Calculated properties

1. gaseous CF2BrI⁻, doublet, anion of: bromodifluoroiodomethane: ωB97X-D3(BJ) F-C-I bond angle 108 degrees
2. gaseous CF2ClI⁻, doublet, anion of: chlorodifluoroiodomethane: ωB97X-D3(BJ) F-C-I bond angle 109 degrees